First-principles data

compound	space group	functional	ΔEf [eV/atom]
orthorhombic PdPr5Sb2	Pnma, orthorhombic	r2SCAN+rVV10	-0.96